Relaxed structures from a DFT study of an O vacancy near the interface of HfO2/SiO2 on Si(001)

They can include metastable forms and reference structures, such as a clean host or a free molecule. Learned potentials proposed many of the starting structures, and made any amorphous part.

A periodic cell (H4Hf33O129Si122, charge +1, net moment 1 μB), relaxed in HSE06:
288
Lattice="10.8885 0 0 0 10.8885 0 1.0762 -0.3654 37.9438" pbc="T T T"
O 2.849 2.729 0.14
O 8.317 8.11 0.178
Si 4.023 3.855 0.298
Si 9.448 9.274 0.263
Si 1.586 1.743 0.435
Si 1.99 7.067 0.398
Si 4.091 9.395 0.423
Si 7.186 6.987 0.486
Si 7.496 1.8 0.568
Si 9.164 3.574 0.615
Si 0.227 8.16 1.55
Si 2.816 0.057 1.618
Si 8.468 0.02 1.708
Si 5.663 2.78 1.655
Si 3.017 5.466 1.72
Si 5.624 8.203 1.741
Si 8.29 5.392 1.783
Si 0.09 2.772 1.86
Si 4.262 1.379 2.975
Si 9.77 6.795 2.988
Si 1.52 9.537 3
Si 7.026 9.574 3.044
Si 6.918 4.106 3.15
Si 1.552 4.163 3.071
Si 4.338 6.803 3.123
Si 9.774 1.291 3.186
Si 5.621 0.028 4.376
Si 2.92 2.74 4.37
Si 8.341 2.707 4.425
Si 0.202 5.494 4.431
Si 2.906 8.189 4.375
Si 8.395 8.166 4.36
Si 5.638 5.465 4.527
Si 0.247 10.838 4.489
Si 1.6 1.371 5.778
Si 6.975 1.363 5.767
Si 4.245 4.078 5.791
Si 9.726 4.088 5.76
Si 1.561 6.845 5.768
Si 7.053 6.833 5.793
Si 4.279 9.54 5.751
Si 9.728 9.494 5.785
Si 2.946 0.014 7.144
Si 8.356 -0.005 7.095
Si 0.207 2.726 7.115
Si 5.631 2.725 7.123
Si 8.388 5.445 7.147
Si 2.904 5.47 7.116
Si 5.656 8.187 7.121
Si 11.089 8.156 7.149
Si 4.312 1.371 8.507
Si 9.713 1.355 8.456
Si 1.559 4.11 8.47
Si 6.996 4.076 8.479
Si 4.289 6.804 8.472
Si 9.743 6.8 8.519
Si 1.568 9.522 8.482
Si 7.024 9.542 8.482
Si 5.691 0.014 9.849
Si 11.053 -0.028 9.806
Si 8.345 2.699 9.829
Si 2.952 2.778 9.812
Si 5.644 5.439 9.836
Si 2.949 8.173 9.837
Si 11.1 5.436 9.862
Si 8.366 8.173 9.851
Si 1.562 1.37 11.045
Si 4.314 4.097 11.245
Si 9.688 4.074 11.167
Si 1.586 6.811 11.197
Si 6.987 6.811 11.191
Si 4.355 9.521 11.179
Si 9.705 9.528 11.241
Si 7.027 1.346 11.262
Si 2.968 0.076 12.371
Si 11.063 2.643 12.403
Si 8.344 5.459 12.532
Si 5.674 2.718 12.623
Si 2.968 5.505 12.582
Si 5.683 8.164 12.612
Si 11.108 8.165 12.551
Si 8.33 -0.052 12.671
Si 1.532 4.027 13.681
Si 1.675 9.592 13.715
Si 4.283 1.297 13.898
Si 9.791 1.309 13.897
Si 9.73 6.804 13.901
Si 7.022 4.115 13.971
Si 4.264 6.894 14.033
Si 7.008 9.465 14.129
Si 2.625 2.497 15.029
Si 10.933 5.167 15.032
Si 0.566 0.168 15.131
Si 8.728 2.965 15.132
Si 3.293 8.758 15.18
Si 5.099 10.385 15.201
Si 5.873 5.735 15.284
Si 8.24 7.828 15.438
O 1.568 1.376 15.577
O 9.838 4.073 15.642
O 7.06 6.752 15.752
H 0.822 5.791 16.125
O 3.056 3.301 16.378
O 8.143 2.201 16.457
O 11.216 10.234 16.538
H 5.366 -0.075 16.605
O 5.179 5.309 16.699
O 2.512 8.641 16.655
O 8.915 8.074 16.934
Si 1.302 9.341 17.491
Si 2.579 3.361 17.915
Si 7.87 2.663 17.971
O 6.445 3.428 17.988
O 1.061 3.962 18.04
O 10.039 5.897 17.983
Si 5.315 4.574 18.112
Si 9.809 7.49 18.157
O 11.247 8.223 18.183
O 2.641 1.885 18.549
O 9.211 3.457 18.46
O 3.813 4.179 18.611
Si 10.495 4.466 18.598
O 1.97 10.231 18.673
O 7.588 1.387 18.9
O 5.937 5.509 19.289
Si 2.046 0.735 19.483
O 9.066 7.734 19.617
O 11.423 1.214 19.876
O 6.683 10.032 19.985
Si 7.551 0.504 20.228
O 10.711 4.67 20.183
O 9.117 0.189 20.568
O 2.908 0.586 20.845
Si 6.366 5.133 20.796
Si 10.412 0.975 21.081
O 7.811 4.498 21.116
Si 9.244 7.942 21.209
Hf 6.019 8.742 21.291
O 5.275 4.108 21.459
O 6.357 6.601 21.508
O 7.013 1.24 21.56
O 3.283 5.746 21.731
O 10.383 8.908 21.654
Hf 9.715 4.4 21.783
O 4.168 8.221 21.84
O 10.053 2.356 21.931
O 9.37 6.517 22.048
O 7.881 8.472 22.024
O 2.818 3.151 22.205
Si 3.896 4.341 22.227
O 1.59 7.671 22.2
O 11.135 0.257 22.35
Si 3.066 7.193 22.394
O 5.491 10.202 22.604
Hf 3.096 1.015 22.745
O 11.287 4.734 23.129
Hf 0.74 9.216 23.142
Hf 7.604 6.581 23.271
O 2.658 9.942 23.328
Hf 6.556 0.879 23.438
O 4.849 1.906 23.526
O 1.591 1.79 23.783
O 3.866 4.549 23.893
O 8.878 4.806 23.913
O 6.48 4.993 23.867
Hf 10.435 1.505 23.982
O 8.39 1.937 23.987
O 3.417 7.226 24.072
O 5.933 7.607 24.056
Hf 1.851 3.801 24.168
Hf 4.529 9.217 24.207
Hf 10.495 5.995 24.636
O 8.8 7.328 24.723
O 11.487 7.82 24.679
O 10.575 10.543 24.73
O 6.311 10.213 24.939
Hf 7.529 3.609 25.004
Hf 5.056 5.929 25.009
O 3.75 0.351 25.126
O 10.966 2.986 25.335
O 1.43 5.476 25.4
O 6.55 1.751 25.499
Hf 4.508 2.246 25.7
O 2.689 3.047 25.924
O 5.602 4.049 26.009
Hf 2.194 7.323 26.015
O 3.72 8.82 26.079
O 6.689 6.362 26.385
O 3.777 6.037 26.526
Hf 7.254 0.042 26.573
O 9.905 5.89 26.556
O 8.565 9.418 26.605
Hf 8.473 7.35 26.72
O 9.215 1.055 26.845
Hf 10.461 10.269 26.773
O 1.251 0.78 26.851
O 7.977 3.782 26.904
O 1.297 9.126 26.858
Hf 2.96 10.556 26.904
Hf 1.035 2.766 27.206
O 4.385 1.21 27.435
Hf 6.52 4.952 27.922
O 10.099 7.829 27.997
O 10.349 3.777 28.148
O 1.994 6.941 28.067
O 7.054 1.153 28.234
Hf 8.768 2.432 28.33
O 2.225 3.903 28.356
O 8.143 6.105 28.527
O 4.884 3.868 28.602
Hf 3.454 5.552 28.556
Hf 10.062 5.778 28.775
O 5.257 6.586 28.804
O 10.599 10.318 28.841
O 2.769 9.76 28.858
Hf 0.881 8.497 28.976
Hf 5.458 1.928 29.225
O 0.951 1.889 29.327
O 7.301 3.466 29.377
Hf 5.632 8.541 29.398
O 5.281 -0.28 29.695
O 3.637 1.58 30.002
O 11.135 6.913 30.116
O 9.259 1.855 30.193
Hf 2.317 3.07 30.241
O 7.301 8.363 30.253
O 2.876 5.193 30.408
Hf 10.871 0.506 30.552
Hf 3.468 10.443 30.571
O 9.573 4.661 30.727
O 4.371 8.557 30.901
O 0.959 9.389 30.86
O 5.821 2.546 31.253
Hf 7.906 3.269 31.377
O 1.871 0.874 31.648
O 1.045 3.741 31.698
Si 7.7 8.463 31.831
Si 10.563 4.549 31.996
O 9.17 7.904 32.018
O 3.491 3.456 32.072
O 7.062 4.948 32.053
Hf 11.157 7.912 32.141
O 9.866 0.105 32.234
O 2.391 7.272 32.294
O 7.454 9.987 32.28
Si 4.796 2.641 32.526
Hf 2.508 5.247 32.499
O 7.826 1.731 32.577
O 11.214 5.87 32.636
O 6.531 7.614 32.651
O 3.171 9.884 32.727
Si 8.403 0.27 32.901
O 4.19 1.169 32.879
O 4.732 6.017 32.946
Si 2.69 0.516 33.036
Hf 4.04 8.006 33.012
O 9.741 3.641 33.081
Si 6.385 5.986 33.059
O 5.407 3.336 33.86
O 11.125 8.757 33.916
O 1.874 0.807 34.352
O 2.44 5.257 34.441
O 8.242 0.102 34.517
O 7.179 5.898 34.471
Si 9.959 3.47 34.752
O 3.412 7.662 34.843
O 11.487 2.923 35.082
O 8.765 2.527 35.237
O 9.235 7.492 35.221
O 3.46 2.554 35.331
O 9.597 4.94 35.294
Si 5.088 2.807 35.392
Si 10.719 8.176 35.364
O 6.18 1.583 35.501
Si 1.926 1.988 35.478
Si 8.455 6.097 35.475
Si 2.427 6.502 35.471
Si 7.792 1.262 35.556
O 11.807 7.033 35.697
O 5.421 3.803 36.631
O 10.777 9.244 36.606
O 1.84 1.294 36.929
O 2.826 5.927 36.926
O 8.143 0.806 37.048
O 7.821 6.038 36.96
H 5.808 9.597 37.15
H 10.711 3.617 37.22
O 4.084 7.896 37.895

A periodic cell (H4Hf33O129Si122), relaxed in HSE06:
288
Lattice="10.8885 0 0 0 10.8885 0 1.0762 -0.3654 37.9438" pbc="T T T"
O 2.853 2.734 0.165
O 8.318 8.119 0.208
Si 4.03 3.858 0.296
Si 9.458 9.273 0.264
Si 1.59 1.742 0.43
Si 2.002 7.067 0.37
Si 4.101 9.405 0.43
Si 7.19 6.987 0.489
Si 7.5 1.801 0.567
Si 9.167 3.577 0.619
Si 0.237 8.153 1.541
Si 2.82 0.062 1.623
Si 8.476 0.022 1.709
Si 5.668 2.782 1.657
Si 3.019 5.472 1.713
Si 5.628 8.204 1.746
Si 8.293 5.393 1.79
Si 0.093 2.77 1.86
Si 4.266 1.383 2.98
Si 9.776 6.797 2.988
Si 1.522 9.535 2.997
Si 7.03 9.578 3.045
Si 1.555 4.166 3.067
Si 4.336 6.806 3.123
Si 9.775 1.294 3.19
Si 6.919 4.108 3.155
Si 5.623 0.029 4.379
Si 2.92 2.744 4.371
Si 8.342 2.708 4.431
Si 0.204 5.493 4.432
Si 2.905 8.191 4.378
Si 8.398 8.167 4.361
Si 5.636 5.468 4.529
Si 0.248 10.837 4.489
Si 1.599 1.373 5.779
Si 6.975 1.365 5.773
Si 4.243 4.082 5.796
Si 9.726 4.091 5.764
Si 1.56 6.847 5.772
Si 7.052 6.836 5.794
Si 4.279 9.542 5.754
Si 9.728 9.496 5.788
Si 2.944 0.017 7.147
Si 8.354 -0.004 7.101
Si 0.206 2.726 7.119
Si 5.628 2.728 7.128
Si 2.9 5.472 7.123
Si 5.654 8.189 7.125
Si 8.385 5.447 7.151
Si 11.087 8.157 7.153
Si 4.307 1.375 8.511
Si 9.709 1.357 8.462
Si 1.554 4.112 8.477
Si 6.992 4.079 8.484
Si 4.287 6.806 8.478
Si 9.738 6.803 8.524
Si 1.564 9.525 8.486
Si 7.021 9.543 8.49
Si 11.048 -0.027 9.812
Si 8.339 2.701 9.836
Si 2.946 2.78 9.82
Si 5.639 5.441 9.844
Si 2.944 8.176 9.842
Si 5.686 0.018 9.854
Si 11.091 5.436 9.87
Si 8.36 8.171 9.861
Si 1.554 1.373 11.054
Si 9.678 4.076 11.178
Si 1.579 6.814 11.201
Si 6.981 6.809 11.203
Si 4.349 9.527 11.183
Si 9.699 9.529 11.248
Si 7.02 1.351 11.271
Si 4.309 4.099 11.255
Si 2.96 0.078 12.38
Si 11.052 2.645 12.413
Si 5.668 2.721 12.636
Si 2.959 5.508 12.587
Si 8.331 5.453 12.553
Si 5.675 8.17 12.616
Si 11.101 8.164 12.558
Si 8.322 -0.05 12.677
Si 1.523 4.031 13.687
Si 1.665 9.595 13.721
Si 4.272 1.301 13.908
Si 9.778 1.31 13.907
Si 9.723 6.804 13.91
Si 7.007 4.111 14.003
Si 4.252 6.905 14.033
Si 6.999 9.467 14.136
Si 2.615 2.504 15.041
Si 10.923 5.165 15.044
Si 0.554 0.17 15.138
Si 8.715 2.951 15.165
Si 3.279 8.763 15.192
Si 5.09 10.388 15.21
Si 5.85 5.749 15.297
Si 8.236 7.832 15.446
O 1.557 1.38 15.573
O 9.829 4.069 15.641
O 7.052 6.756 15.744
H 0.818 5.788 16.133
O 3.038 3.312 16.385
O 8.159 2.177 16.492
O 11.204 10.237 16.539
H 5.362 -0.072 16.611
O 5.128 5.372 16.706
O 2.495 8.647 16.659
O 8.908 8.079 16.933
Si 1.289 9.351 17.508
Si 2.572 3.37 17.931
O 6.453 3.5 17.899
Si 7.852 2.692 17.994
O 10.034 5.907 17.978
O 1.055 3.973 18.052
Si 5.305 4.614 18.111
Si 9.793 7.496 18.173
O 11.231 8.233 18.189
O 2.643 1.89 18.549
O 9.208 3.47 18.464
O 3.812 4.19 18.609
Si 10.489 4.483 18.623
O 1.964 10.248 18.672
O 7.482 1.475 18.965
O 5.936 5.533 19.286
Si 2.057 0.745 19.506
O 9.033 7.74 19.613
O 11.444 1.235 19.899
O 6.661 10.061 19.984
O 10.704 4.703 20.196
Si 7.534 0.527 20.258
O 9.124 0.222 20.462
O 2.933 0.581 20.846
Si 6.376 5.161 20.8
Si 10.387 0.997 21.069
O 7.815 4.505 21.08
Si 9.215 7.963 21.211
Hf 6.002 8.779 21.309
O 5.277 4.138 21.444
O 6.379 6.633 21.498
O 7.075 1.195 21.645
O 10.378 8.915 21.611
O 3.256 5.742 21.685
Hf 9.705 4.427 21.809
O 4.15 8.216 21.83
O 10.03 2.382 21.906
O 9.331 6.544 22.049
O 7.869 8.526 22.03
O 2.842 3.141 22.181
Si 3.891 4.352 22.209
O 1.568 7.686 22.167
O 11.04 0.252 22.355
Si 3.036 7.182 22.367
O 5.424 10.241 22.593
Hf 3.139 1.022 22.758
O 11.283 4.77 23.122
Hf 0.712 9.218 23.133
Hf 7.59 6.616 23.307
O 2.611 9.951 23.29
Hf 6.578 0.84 23.536
O 4.877 1.92 23.545
O 1.591 1.785 23.731
O 6.476 5.007 23.848
O 3.857 4.573 23.866
O 8.862 4.841 23.925
Hf 10.432 1.52 23.972
O 8.409 1.964 24.019
O 3.383 7.205 24.032
O 5.899 7.61 24.022
Hf 1.845 3.804 24.168
Hf 4.46 9.195 24.152
Hf 10.463 6.01 24.668
O 8.775 7.406 24.749
O 11.47 7.829 24.666
O 10.585 10.583 24.766
O 6.258 10.143 24.92
Hf 7.5 3.599 25.02
Hf 5.043 5.93 24.992
O 3.761 0.317 25.093
O 11.006 3.046 25.264
O 1.403 5.479 25.403
O 6.54 1.714 25.506
Hf 4.527 2.224 25.691
O 2.693 3.01 25.899
O 5.592 4.043 25.973
Hf 2.152 7.312 26.021
O 3.675 8.76 26.009
O 6.706 6.346 26.349
O 3.755 6.029 26.503
O 9.864 5.966 26.573
O 8.525 9.643 26.694
Hf 6.827 -0.24 26.779
Hf 8.427 7.466 26.753
Hf 10.517 10.403 26.82
O 1.459 0.749 26.879
O 7.991 3.787 26.906
O 1.294 9.13 26.896
Hf 3.067 10.476 26.929
O 9.917 1.429 27.054
Hf 0.954 2.695 27.173
O 4.627 1.049 27.38
Hf 6.527 4.966 27.912
O 10.066 7.886 28.021
O 1.955 6.902 28.064
O 7.23 1.183 28.169
O 10.395 3.902 28.203
O 2.23 3.828 28.32
Hf 8.859 2.508 28.366
O 4.906 3.816 28.539
Hf 3.43 5.491 28.503
O 8.109 6.153 28.528
Hf 10.041 5.845 28.774
O 5.241 6.541 28.793
O 2.838 9.728 28.889
O 10.627 10.317 28.886
Hf 0.888 8.517 28.987
Hf 5.571 1.916 29.215
Hf 5.684 8.503 29.322
O 0.924 1.886 29.364
O 7.299 3.493 29.404
O 5.393 -0.23 29.757
O 3.692 1.593 29.915
O 11.13 6.945 30.135
Hf 2.331 3.038 30.207
O 9.263 1.893 30.256
O 7.325 8.345 30.251
O 2.886 5.166 30.376
Hf 10.887 0.509 30.582
Hf 3.574 10.467 30.564
O 9.562 4.686 30.759
O 4.425 8.589 30.893
O 0.943 9.397 30.887
O 5.848 2.547 31.257
Hf 7.926 3.271 31.389
O 1.921 0.892 31.632
O 1.062 3.747 31.685
Si 7.704 8.474 31.824
Si 10.581 4.549 31.996
O 3.508 3.45 32.062
O 7.087 4.955 32.079
O 9.171 7.917 32.052
Hf 11.16 7.912 32.132
O 9.881 0.127 32.278
O 2.408 7.268 32.254
O 7.466 10.001 32.274
Si 4.818 2.649 32.517
Hf 2.52 5.243 32.459
O 7.826 1.747 32.627
O 11.232 5.869 32.643
O 6.538 7.629 32.662
O 3.2 9.892 32.725
Si 8.406 0.28 32.913
O 4.223 1.174 32.882
O 4.749 6.015 32.931
Hf 4.065 8.009 32.946
Si 2.721 0.521 33.021
O 9.776 3.635 33.097
Si 6.398 6 33.06
O 5.416 3.344 33.863
O 11.152 8.754 33.925
O 1.9 0.819 34.338
O 2.459 5.258 34.416
O 8.238 0.089 34.533
O 7.186 5.915 34.486
Si 9.978 3.467 34.754
O 3.437 7.671 34.809
O 11.504 2.925 35.108
O 9.262 7.485 35.247
O 8.796 2.517 35.261
O 9.602 4.931 35.312
O 3.476 2.556 35.353
Si 5.102 2.815 35.386
Si 2.463 6.511 35.432
Si 10.75 8.168 35.363
O 6.195 1.595 35.517
Si 1.944 1.987 35.471
Si 8.467 6.096 35.476
Si 7.804 1.261 35.556
O 11.843 7.034 35.713
O 5.429 3.806 36.639
O 10.794 9.236 36.615
O 1.856 1.285 36.927
O 2.872 5.935 36.897
O 7.832 6.039 36.968
O 8.142 0.803 37.058
H 10.725 3.629 37.232
H 5.826 9.613 37.165
O 4.092 7.912 37.904

A periodic cell (H4Hf33O129Si122, charge -1, net moment 1 μB), relaxed in HSE06:
288
Lattice="10.8885 0 0 0 10.8885 0 1.0762 -0.3654 37.9438" pbc="T T T"
O 2.853 2.729 0.145
O 8.32 8.109 0.19
Si 4.026 3.854 0.313
Si 9.456 9.269 0.282
Si 1.592 1.739 0.446
Si 2.002 7.068 0.393
Si 7.19 6.985 0.506
Si 4.1 9.399 0.452
Si 7.497 1.798 0.592
Si 9.163 3.57 0.641
Si 2.818 0.059 1.64
Si 0.235 8.152 1.56
Si 8.473 0.016 1.727
Si 5.663 2.78 1.674
Si 3.016 5.468 1.729
Si 8.289 5.391 1.806
Si 5.628 8.199 1.764
Si 0.094 2.764 1.874
Si 4.261 1.382 2.998
Si 9.773 6.795 3.006
Si 1.519 9.535 3.016
Si 1.552 4.163 3.086
Si 4.335 6.803 3.142
Si 7.029 9.573 3.067
Si 9.775 1.289 3.206
Si 6.913 4.108 3.172
Si 5.621 0.028 4.391
Si 2.918 2.743 4.385
Si 8.338 2.706 4.433
Si 0.201 5.492 4.445
Si 2.903 8.19 4.386
Si 8.399 8.164 4.376
Si 5.632 5.467 4.544
Si 0.248 10.834 4.504
Si 1.599 1.371 5.793
Si 6.975 1.365 5.782
Si 4.241 4.078 5.81
Si 9.721 4.087 5.772
Si 1.56 6.847 5.781
Si 7.051 6.835 5.808
Si 4.275 9.54 5.764
Si 9.728 9.492 5.802
Si 8.353 -0.005 7.099
Si 0.202 2.726 7.118
Si 5.629 2.725 7.128
Si 2.898 5.471 7.122
Si 5.651 8.188 7.125
Si 2.944 0.014 7.151
Si 8.384 5.444 7.152
Si 11.088 8.154 7.156
Si 4.307 1.374 8.513
Si 9.706 1.358 8.46
Si 1.55 4.112 8.474
Si 6.991 4.077 8.484
Si 4.283 6.807 8.477
Si 9.736 6.8 8.524
Si 1.565 9.523 8.488
Si 7.02 9.543 8.486
Si 5.686 0.015 9.844
Si 11.045 -0.026 9.798
Si 8.339 2.701 9.825
Si 2.943 2.781 9.805
Si 5.636 5.44 9.831
Si 2.946 8.175 9.833
Si 8.358 8.172 9.846
Si 11.09 5.435 9.86
Si 1.553 1.373 11.038
Si 4.306 4.098 11.24
Si 9.676 4.076 11.166
Si 1.579 6.813 11.19
Si 6.98 6.809 11.187
Si 4.351 9.523 11.174
Si 9.696 9.531 11.234
Si 7.021 1.35 11.258
Si 2.96 0.079 12.354
Si 11.051 2.643 12.39
Si 8.331 5.456 12.526
Si 11.098 8.167 12.538
Si 5.666 2.722 12.612
Si 2.959 5.507 12.569
Si 5.676 8.166 12.596
Si 8.323 -0.05 12.658
Si 1.519 4.029 13.668
Si 1.664 9.599 13.7
Si 4.268 1.304 13.883
Si 9.778 1.314 13.889
Si 9.719 6.806 13.889
Si 7.008 4.114 13.976
Si 4.251 6.905 14.016
Si 6.999 9.465 14.114
Si 2.612 2.504 15.017
Si 10.917 5.165 15.018
Si 0.556 0.176 15.114
Si 8.714 2.96 15.138
Si 3.279 8.767 15.165
Si 5.087 10.389 15.178
Si 5.856 5.749 15.271
Si 8.232 7.832 15.423
O 1.559 1.382 15.57
O 9.825 4.074 15.639
O 7.052 6.755 15.743
H 0.806 5.787 16.113
O 3.042 3.307 16.371
O 8.15 2.195 16.477
O 11.203 10.244 16.525
H 5.357 -0.073 16.583
O 2.499 8.653 16.646
O 5.148 5.355 16.692
O 8.904 8.079 16.924
Si 1.29 9.356 17.481
Si 2.575 3.372 17.91
O 6.452 3.488 17.942
Si 7.859 2.691 17.98
O 1.059 3.976 18.048
O 10.035 5.912 17.985
Si 5.307 4.613 18.099
Si 9.795 7.504 18.155
O 11.232 8.242 18.179
O 2.643 1.898 18.547
O 9.211 3.47 18.465
O 3.812 4.193 18.599
Si 10.492 4.484 18.608
O 1.958 10.249 18.662
O 7.516 1.46 18.951
O 5.926 5.541 19.283
Si 2.053 0.746 19.487
O 9.043 7.75 19.61
O 11.44 1.236 19.894
O 6.665 10.063 19.986
O 10.706 4.696 20.189
Si 7.54 0.529 20.252
O 9.124 0.214 20.49
O 2.927 0.583 20.835
Si 6.372 5.161 20.789
Si 10.394 0.996 21.07
O 7.813 4.51 21.084
Si 9.218 7.963 21.206
Hf 6.006 8.774 21.298
O 5.276 4.138 21.443
O 6.373 6.629 21.499
O 7.068 1.206 21.634
O 10.372 8.916 21.633
O 3.257 5.746 21.687
Hf 9.709 4.428 21.796
O 4.154 8.221 21.846
O 10.035 2.38 21.911
O 9.334 6.542 22.047
O 7.867 8.518 22.025
O 2.838 3.146 22.178
Si 3.89 4.354 22.206
O 1.571 7.691 22.173
O 11.059 0.257 22.354
Si 3.038 7.184 22.373
O 5.437 10.234 22.589
Hf 3.132 1.025 22.741
O 11.281 4.769 23.122
Hf 0.716 9.223 23.139
Hf 7.589 6.609 23.301
O 2.618 9.958 23.293
Hf 6.578 0.842 23.524
O 4.871 1.911 23.538
O 1.596 1.789 23.735
O 6.475 5.002 23.85
O 3.858 4.571 23.864
O 8.861 4.842 23.928
Hf 10.436 1.524 23.971
O 8.411 1.962 24.018
O 3.383 7.203 24.038
O 5.901 7.604 24.029
Hf 1.846 3.806 24.169
Hf 4.467 9.195 24.15
Hf 10.463 6.012 24.665
O 8.773 7.404 24.746
O 11.471 7.832 24.671
O 10.588 10.587 24.767
O 6.265 10.143 24.915
Hf 7.502 3.599 25.021
Hf 5.045 5.927 24.995
O 3.77 0.312 25.107
O 11.007 3.044 25.267
O 1.403 5.481 25.402
O 6.538 1.714 25.5
Hf 4.525 2.219 25.689
O 2.694 3.012 25.902
O 5.593 4.041 25.976
Hf 2.154 7.312 26.025
O 3.676 8.757 26.009
O 6.707 6.346 26.353
O 3.756 6.026 26.506
O 9.866 5.968 26.571
O 8.528 9.644 26.695
Hf 6.831 -0.234 26.774
Hf 8.43 7.464 26.752
Hf 10.523 10.404 26.824
O 1.465 0.748 26.884
O 7.992 3.786 26.907
O 1.299 9.131 26.902
Hf 3.075 10.472 26.936
O 9.921 1.429 27.06
Hf 0.958 2.694 27.178
O 4.629 1.058 27.386
Hf 6.53 4.967 27.915
O 10.069 7.886 28.022
O 1.959 6.904 28.068
O 7.232 1.186 28.167
O 10.397 3.904 28.203
O 2.233 3.828 28.323
Hf 8.862 2.509 28.372
O 4.909 3.822 28.546
Hf 3.433 5.492 28.51
O 8.112 6.155 28.529
Hf 10.043 5.846 28.779
O 5.243 6.546 28.796
O 2.843 9.73 28.9
O 10.63 10.318 28.889
Hf 0.889 8.518 28.995
Hf 5.574 1.919 29.221
Hf 5.683 8.508 29.328
O 0.925 1.888 29.366
O 7.303 3.495 29.407
O 5.399 -0.223 29.765
O 3.693 1.598 29.915
O 11.133 6.943 30.135
Hf 2.331 3.041 30.214
O 9.266 1.894 30.258
O 7.324 8.348 30.254
O 2.887 5.166 30.38
Hf 10.888 0.509 30.589
Hf 3.581 10.473 30.575
O 9.565 4.688 30.76
O 4.429 8.595 30.898
O 0.936 9.397 30.893
O 5.847 2.553 31.26
Hf 7.928 3.275 31.398
O 1.92 0.893 31.633
O 1.062 3.747 31.69
Si 7.706 8.473 31.828
Si 10.581 4.549 32.002
O 9.173 7.913 32.046
O 3.507 3.45 32.066
O 7.086 4.958 32.081
Hf 11.16 7.914 32.148
O 9.881 0.131 32.282
O 2.409 7.268 32.257
O 7.471 9.999 32.278
Si 4.818 2.65 32.525
Hf 2.521 5.243 32.471
O 7.823 1.743 32.621
O 11.234 5.869 32.646
O 6.54 7.629 32.666
O 3.195 9.891 32.727
Si 8.406 0.281 32.923
O 4.223 1.168 32.868
O 4.75 6.017 32.934
Si 2.718 0.522 33.026
Hf 4.063 8.009 32.96
O 9.771 3.637 33.098
Si 6.399 6 33.069
O 5.416 3.341 33.869
O 11.141 8.761 33.931
O 1.897 0.82 34.34
O 2.465 5.262 34.422
O 8.236 0.093 34.539
O 7.184 5.915 34.491
Si 9.975 3.467 34.764
O 3.433 7.672 34.812
O 11.504 2.924 35.103
O 9.257 7.486 35.242
O 8.789 2.516 35.253
O 3.474 2.555 35.341
O 9.6 4.934 35.309
Si 5.1 2.815 35.401
Si 2.46 6.511 35.448
Si 10.742 8.172 35.375
O 6.192 1.592 35.516
Si 1.943 1.985 35.483
Si 8.464 6.098 35.491
Si 7.802 1.261 35.573
O 11.836 7.03 35.695
O 5.428 3.807 36.645
O 10.796 9.233 36.624
O 1.857 1.282 36.931
O 2.863 5.941 36.908
O 7.829 6.037 36.976
O 8.145 0.808 37.068
H 10.704 3.614 37.243
H 5.824 9.607 37.184
O 4.094 7.906 37.905
